With vdW-DF2, we obtain for rhombohedral YNi4SnAl2 [R-3m, #166] a formation energy of -0.43 eV/atom.
With HSE06, we obtain for hexagonal Sc2AsTe [P63/mmc, #194] a formation energy of -1.55 eV/atom.
With MACE-MPA-0 (machine-learned potential), we obtain for tetragonal TiMnFe2 [P4/mmm, #123] a formation energy of -0.14 eV/atom.
Calculations on Ge3Pb6C [R3m] with LAK (remark: doubtful: it includes the strain energy of another functional's geometry) yield a formation energy of 0.55 eV/atom.
With LDA, we obtain for Au3TaSe4 [Ima2] (remark: doubtful: it includes the strain energy of another functional's geometry) a formation energy of 0.07 eV/atom.
Calculations on orthorhombic Ca8Pd5AuZn2 [Fmm2, #42] (Fmm2 order with 17% unlike pairs) with HSE06 (remark: doubtful: it includes the strain energy of another functional's geometry) yield a formation energy of -0.66 eV/atom.
With PBEsol, we obtain for IrNi7Ge4 [P-3m1] a formation energy of -0.31 eV/atom.
Calculations on monoclinic ordered Sn1.5Ge2.5Pb3 [Cm, #8] with SG4 (remark: doubtful: it includes the strain energy of another functional's geometry) yield a formation energy of 0.25 eV/atom.